## O vacancy in the vicinity of the a-SiO₂/a-ZrO₂ interface, 0.3 Å into the amorphous ZrO2 from interface 1
HISS results
remark: one site in one model; shallow levels aren't counted; a lower structure may be missing
most stable defect charge state with the Fermi energy at the amorphous ZrO₂ valence-band edge: 2 e
stable charge state at the CBM of amorphous ZrO₂: -2 e